Calculated properties

Crystal, Case, Method, Remark, Initial-state O 1s binding-energy shift (relative to its element's mean in the defect-free film) [eV], Initial-state O 1s binding-energy shift (relative to the same atom without the defect) [eV]
a-InGaZnO4, "O atom (bonded to 1 In, 1 Ga and 2 Zn; to 2 In and 2 Zn without the defect; 1.78 Å from the defect) at an O vacancy holding one H (charge -1; as H on metal; the missing O was bonded to 2 In and 1 Zn; nearest metals In at 2.0 Å, In at 2.1 Å, Zn at 2.4 Å, Ga at 2.8 Å and Ga at 2.9 Å)", r2SCAN, "not checked against measurements; a learned potential made the glass; metals trap two of the electrons, and in HSE06 such forms are almost never as stable as charge +1; without the cell's charged background, about 0.2 eV higher per unit of positive charge; with the core hole its sign may differ", -0.15, 0.14